Computed values

S4TeZr, 2D slab by HSE12s -> ionization potential 6.48 eV
Mn2SiTa (Fm-3m) by GGA-PBEsol (remark: without LO-TO splitting) -> top optical phonon 320 cm⁻¹
La2PtGa (P21/m) by GGA-PBEsol -> elastic Debye temperature 129.0 K
SSe2SiSn2Te (Cm) by r²SCAN -> hole mass (harmonic mean over directions) 0.295 m_e
AgLa4Mg3 (P4/mmm), neutral missing lanthanum atom (14-fold site), 32 atoms per supercell by HSE -> density of states within about 0.4 eV of the Fermi level 0.815 states/eV per atom
As4NiPdSr2(110) slab (Amm2), slab thickness = 7.8 Å by HSE -> density of states within about 0.2 eV of the Fermi level 0.351 states/eV per atom
NbSi2Zr2(101) slab (P4/mbm), slab thickness = 11.4 Å by HSE -> calculated band gap 0.00 eV
Mn6Nb7(10-11) slab (R-3m), slab thickness = 12.6 Å by GGA-PBEsol (remark: doubtful: two programs disagree under PBEsol) -> net moment 0.51 μB per atom
BrCs2I3 (Cm) by r²SCAN (remark: doubtful) -> mean electron mass 0.95 electron masses
AuBr4Fr5(100) slab (I4/mmm), slab thickness = 10.3 Å by HISS -> calculated band gap 3.08 eV
AgAl (I4mm), neutral missing silver atom (site 2 of 4), 24 atoms per supercell by mBEEF -> density of states within about 0.4 eV of the Fermi level 0.348 states/eV per atom
Ge4Hf4Ni(110) slab (C2/m), slab thickness = 6.9 Å by GGA-PBEsol -> surface energy 2.24 J/m²
chromium selenide bromide (P3m1) by HSE -> calculated widest gap near the Fermi level 1.997 eV, calculated gap between filled and empty levels 1.997 eV, largest spin moment on one atom 3.213 μB
radium oxide(11-20) slab (P63/mmc), slab thickness = 15.5 Å by GGA-PBEsol -> electron affinity 1.02 eV
CaLa2Mg (P4mm) by r²SCAN+SOC -> density of states within about 0.2 eV of the Fermi level 1.170 states/eV per atom, mean Fermi velocity 2.962 10⁵ m/s
I12RuY7 (R-3), yttrium-site scandium (6-fold site), 1 in every 14 substituted by SevenNet-0 (machine-learned potential) -> substitution energy 0.45 eV
iron(II) fluoride, (001) thin film, ~10 Å thick, outermost F replaced by Br by HSE (remark: doubtful: the result may owe much to the strain of another method's geometry) -> electron affinity 3.68 eV
TiSn3S2Se6, Te substituting for S (next to 2 Sn and 1 Ti) in a sheet, 12.5% Te by r²SCAN -> calculated widest gap near the Fermi level 0.389 eV, calculated gap between filled and empty levels 0.389 eV
Al4Ga4NP7 (P1), gallium-site cadmium (site 1 of 4), 1 in every 8 substituted by r²SCAN+D4 (remark: doubtful: the moment doesn't fit the electron count, so bands are partly filled on this k-mesh) -> net spin moment of the cell 0.556 μB, largest spin moment on one atom 0.122 μB
CoMoNi(11-20) slab (P3m1), slab thickness = 6.5 Å by GGA-PBEsol -> mean distance to the nearest neighbour 2.396 Å, distance between the film's outermost nuclei 5.228 Å, shortest distance between two atoms 2.318 Å
Cr5MgSe8 (I-4m2), chromium-site vanadium (4-fold site), 1 in every 10 substituted by GGA-PBEsol -> substitution energy -0.30 eV
Sb2Se2Te (R3m), Br substituting for Te, 1 in 7 by r²SCAN+D3(BJ) -> lattice constant a 4.147 Å, lattice constant c 29.40 Å, mean distance from the doped site to its 3 nearest neighbours 3.087 Å, change in volume per atom 1.112 %
Cu2MgPd9 (P4/mmm), neutral magnesium on the palladium site (site 1 of 4), 48 atoms per supercell by HSE -> density of states within about 0.4 eV of the Fermi level 0.592 states/eV per atom
Rh2CuAl (Fm-3m), (110) surface, 6.3 Å film by r²SCAN -> surface energy 2.09 J/m²
AlIn5Sb6 (P-4m2), neutral missing antimony atom (site 3 of 3), 24-atom supercell, elemental reference states by r²SCAN -> defect formation energy 2.75 eV
MoNTa (P4/nmm), molybdenum-site lithium, Li doping level: 25% by r²SCAN -> density of states within about 0.4 eV of the Fermi level 0.389 states/eV per atom
GeRu5Ti4 (P4/mmm) by SevenNet-l3i5 (machine-learned potential) -> volume 14.5 Å³ per atom
Ag2BaPd(11-20) slab (R-3m), slab thickness = 9.3 Å by r²SCAN -> surface energy 0.80 J/m²
MoTa3(110) slab (Fm-3m), slab thickness = 6.9 Å by GGA-PBEsol -> work function 4.81 eV
L12 AuCu3, gold-site silver, 1 in every 8 substituted by r²SCAN -> density of states within about 0.4 eV of the Fermi level 0.283 states/eV per atom
Ir2V5Zr (P-4m2) by r²SCAN -> density of states within about 0.4 eV of the Fermi level 0.745 states/eV per atom
La3In2Ga2 (C2/m), (010) surface, 10.4 Å film by HSE12 -> calculated band gap 0.00 eV